DFT results

RPBE//rev-vdW-DF2 gives Rh(CH2CHCH2)(CO)2* + H* → Rh(CO)2* + CH3CHCH2* on RhAl(110) (Al/Rh termination) (remark: this method puts whole depositions too far uphill) a reaction energy (each species adsorbed separately) of -0.22 eV.
HSE06 on r2SCAN geometries gives an extra Cu atom in amorphous SiOCN with 11% H (charge 0, mean over cells' lowest sites) (remark: not checked against measurements; the glass is a bond-switching model) a solution energy (against a free Cu atom) of -1.07 eV.
HSE06 ΔSCF on r2SCAN+rVV10 geometries gives a C atom (bonded to H and 2 C; one of 2 alike) of intact adsorbed thiophene on hydroxylated monoclinic HfO2(-111), with 2.3 terminal OH and 2.3 bridging OH per nm² (coverage 0.76 per nm²) (remark: its lab check passed, but had no case like this) a core-level C 1s binding energy (from the vacuum level of the adsorbate-free surface, calibrated to one measured line) of 290.02 eV.
B2GP-PLYP-D3(BJ)//ωB97X-D3(BJ) predicts that the gas-phase dissociative electron attachment e⁻ + Mo(EtCp) → Mo + EtCp⁻ (remark: not checked against measurements) has a thermochemical threshold energy at 0 K of 0.68 eV.
r2SCAN on r2SCAN+rVV10 geometries predicts that a C atom (in C9H24NO3Si, which has no bond to the surface; bonded to 3 H and C; one of 3 alike) of reacted (3-aminopropyl)triethoxysilane (turned into C9H24NO3Si (with H from the slab, with no bond to the surface)) on 1 ML H(fcc)/Ru(0001) (adsorbed at an areal density of 0.63/nm²) (remark: other products may be lower) has a Bader charge of C (ground state) of 0.00 e and a range of the initial-state C 1s shifts over the like atoms (highest less lowest) of 0.51 eV.
RPBE predicts that a junction of two bcc Mo(110) electrodes separated by H at 12.5 atoms per nm² (bottom-to-top order, close-packed directions parallel) (remark: the same calculation in r2SCAN missed its lab check; an idealized interface) has a work of separation (at the weakest cut) of 3.54 J/m².
PBEsol + Boltzmann transport gives face-centered cubic Cu(110) with randomly deposited, annealed H at an areal density of 8.3 atoms/nm² (arithmetic mean, n = 2 samples, simulation cell 108 Å² in area) (remark: the same calculation in r2SCAN missed its lab check; the samples are probably one ordered structure) a diffuseness 1 - p of electron scattering (share of drift momentum lost, 0 if specular) of 0.983, an added resistivity times thickness per surface of a thick film (averaged over current directions) of 12.89 μΩ cm nm, an added resistivity times thickness per surface of a thick film (current along [1-10]) of 12.20 μΩ cm nm and an added resistivity times thickness per surface of a thick film (current along [001]) of 13.57 μΩ cm nm.
ωB97M-V//ωB97X-D3(BJ) gives the reaction FeI2(CO)4⁺(g, rearranged) → FeI(CO)4⁺(g) + I(g) (remark: not checked against measurements; includes a large, rough spin-orbit shift) a dissociation energy at 0 K of 1.42 eV.
PBE0-D3(BJ) predicts that the gas-phase reaction VOCl3 + HF → VOFCl2 + HCl (remark: not checked against measurements; the barrier from the reactants' complex may be much higher) has an activation enthalpy at 298 K (one step, from separated reactants) of 43.2 kJ/mol and an activation entropy at 298 K and 1 bar (one step, from separated reactants) of -135 J/(mol K).
ωB97X-D3(BJ) predicts that gaseous HCOOH⁺ (doublet, cation of: formic acid) has a zero-point energy of 0.885 eV, a lowest harmonic wavenumber of 494 cm-1 and a highest harmonic wavenumber of 3637 cm-1.
r2SCAN gives a Zn atom (bonded to 5 O; 3.82 Å from the defect) at an O vacancy holding one H (charge +1; as H on metal; the missing O was bonded to 3 In and 1 Ga; nearest metals In at 1.9 Å, In at 2.1 Å, Ga at 2.4 Å, In at 2.4 Å and Ga at 3.3 Å) in amorphous InGaZnO4 (a-InGaZnO4) (remark: not checked against measurements; a learned potential made the glass; includes a lasting rearrangement of the glass; without the cell's charged background, about 0.2 eV higher per unit of positive charge; with the core hole its sign may differ) an initial-state Zn 1s binding-energy shift (relative to its element's mean in the defect-free film) of -0.43 eV and an initial-state Zn 1s binding-energy shift (relative to the same atom without the defect) of -0.01 eV.
ωB97M-V//r2SCAN+rVV10 predicts that the reaction Zr(hfac)3* + F* → Zr vacancy + ZrF(hfac)3(g) at a top Zr atom (originally bonded to 6 F) on (100) surface of β-ZrF4 (1.54 nm² surface cell) (remark: not checked against measurements; a state may be metastable; crowded by its periodic images) has a desorption energy of the etch product of 3.32 eV.
PBEsol predicts that S substituting for Si at the coincidence interface of C54 TiSi2(001) with bcc Ta(110) (one solute atom per 1.18 nm², matched at 6:15 surface cells, rotated by 10.7°, Ta strained by 1.6% and 0.2%, with a the shortest axis and c the longest) (remark: the same calculation in r2SCAN missed its lab check; an idealized interface, with no sites tried inside the Ta; the conductor would break within itself first) has a Rice-Wang change in the work of separation per solute atom (negative if embrittling) (solute on the TiSi2 fracture surface) of -0.54 eV.
scalar-relativistic r2SCAN gives an isolated pair of neutral W and Os atoms (lowest electronic state found, spin-unrestricted) an expectation value of S² (1.6 Å apart) of 2.01, an expectation value of S² (1.8 Å apart) of 2.02 and an expectation value of S² (2 Å apart) of 2.56.
LC-ωPBE-D3(BJ)/SMD//B3LYP-D4 gives the aqueous reaction H2O + H16O2Si10 (SMILES O[Si]1(O)[SiH]2[SiH2][SiH]3[SiH2][SiH]([SiH2]2)[SiH2][SiH]1[SiH2]3) → H18O3Si10 (SMILES O[Si](O)(O)[SiH]1[SiH2][SiH]2[SiH2][SiH2][SiH2][SiH]([SiH2]2)[SiH2]1) (1 M in pure H2O, no dissociation, no explicit solvent waters) (remark: checked against only a few measurements) a Gibbs energy of reaction at 25 °C of -63.9 kJ/mol.
r2SCAN predicts that a substitutional nitrogen impurity (N_O) in amorphous In-Ga-Zn-O of composition In:Ga:Zn = 4:1:1 (O position, pre-defect bond distances (Å): 2.00 (Ga), 2.07 (Zn), 2.27 (In), 2.30 (In)) (remark: a learned potential made the glass; not checked against measurements, and a related check on crystals missed; a single hole may be bound too weakly; one site in one model; includes a lasting rearrangement of the glass) has an effective correlation energy U of -0.30 eV.